Calculated properties

FeTeS in Pmn21, applied [001]–[100] shear of +6.75% by PBEsol → ⟨dNN⟩ 2.328 Å, minimum distance from Te to its nearest neighbors 2.446 Å, d_max from Te to its first coordination shell 2.593 Å